Calculated properties

transition-state theory on optB88-vdW//r2SCAN+rVV10 predicts that H2 adsorbed on a full inhibitor layer of CF3COOH (bound by CF3COOH + OH* → C2O2F3* + H2O; 3.6 per nm²) on a-Al2O3 slab with 7.2 surface OH per nm² (1.11 nm² supercell) (remark: r2SCAN+rVV10 missed its lab check on layers' densities and losses; one patch of a glass that a learned potential made; the slab has a lower form) has a log10 of the rate constant of molecular desorption in s⁻¹ (150 °C) of 12.9.
transition-state theory on optB88-vdW//r2SCAN+rVV10 gives tricarbonyl(trimethylenemethane)ruthenium adsorbed on a full inhibitor layer of (dimethylamino)trimethylsilane (bound by SiMe3(NMe2) + H* → SiC3H9* + C2H7N; 3.0 per nm²) on hydroxylated monoclinic ZrO2 (-111) surface with a bridging OH density of 4.5 nm⁻² (1.33 nm² supercell) (remark: not checked against measurements; with estimated vibrations) a log10 of the rate constant of molecular desorption in s⁻¹ (150 °C) of 11.9 and a log10 of the rate constant of molecular desorption in s⁻¹ (250 °C) of 13.0.
transition-state theory on r2SCAN+rVV10 predicts that (2,4-dimethylpentadienyl)(ethylcyclopentadienyl)ruthenium adsorbed on a full inhibitor layer of acetic acid (bound by AcOH + OH* → C2H3O2* + H2O; 0.7 per nm²) on methylated amorphous SiO2 (a model of SiOCH), with 2.8 Si-CH3 and 1.4 OH per nm² (1.45 nm² cell) (remark: not checked against measurements; one patch of a glass that a learned potential made; the slab may have a lower form; with estimated vibrations) has a log10 of the rate constant of molecular desorption in s⁻¹ (150 °C) of 12.2.
transition-state theory on optB88-vdW//r2SCAN+rVV10 gives tetrakis(dimethylamido)hafnium adsorbed on a full inhibitor layer of ethanethiol (bound by EtSH → C2H5S* + ½ H2; 6.3 per nm²) on clean Ru(0001) surface (1.57 nm² supercell) (remark: not checked against measurements; with estimated vibrations) a log10 of the rate constant of molecular desorption in s⁻¹ (150 °C) of 11.1 and a log10 of the rate constant of molecular desorption in s⁻¹ (250 °C) of 12.7.